- VCl3 [#148], (0001)-plane biaxial strain: +1.5%: rVV10 (remark: not the ground state) maximum spin magnetic moment on a single atom 1.667 μB, energy difference ΔE with respect to the unstrained lattice 1.955 meV/atom, average of the two in-plane principal stresses (tension taken as positive) 0.894 GPa
- RbK5Mn2O7 [#7]: r2SCAN meta-GGA maximum spin magnetic moment on a single atom 2.940 μB
- Pb2TiTaO6 [P4/mmm], +0.5% uniaxial strain along [100]: DFT-LDA (remark: doubtful) maximum spin magnetic moment on a single atom 0.000 μB
- HgMnTe2 [#8]: r2SCAN meta-GGA maximum spin magnetic moment on a single atom 4.297 μB
- VCr3F12 [#139]: r2SCAN meta-GGA maximum spin magnetic moment on a single atom 2.830 μB
- TiCoBi [#216], at the lattice parameters of ZrCoBi: WC maximum spin magnetic moment on a single atom 0.000 μB
- Sr3FeTa2O9 [#5]: PBE+U maximum spin magnetic moment on a single atom 3.740 μB
- La2Cr2GeO9 [C2/m]: PBE+U maximum spin magnetic moment on a single atom 2.480 μB
- infinite-layer CaFeO2 [#123]: HSEsol maximum spin magnetic moment on a single atom 3.304 μB
- ZnCuSn2O6 [Cm]: PW91 maximum spin magnetic moment on a single atom 0.582 μB
- MnNiCl4 [#65]: r2SCAN meta-GGA maximum spin magnetic moment on a single atom 4.459 μB
- Lu2MnGa8 [#123]: DFT (PBE) maximum spin magnetic moment on a single atom 2.290 μB